First-principles data

When the band of the symmetric C-H stretch of CH3 bonded to C (mixed with the symmetric C-H stretch of CH2 bonded to two C; one mode per cell) at the reacting site before the step O-H* + O-Si(nPr)Cl2* → (O)2Si(nPr)Cl* + HCl (earlier: Si(nPr)Cl3 binds at O-H and loses Cl as HCl) on amorphous SiO2 with 4.1 OH per nm² (1.5 nm² cell) is calculated with DFT-PBEsol (remark: not checked against measurements; one small patch, and a learned potential made the glass; rough, from few k-points), the infrared intensity (per cell, summed over both in-plane directions) is 32 km/mol.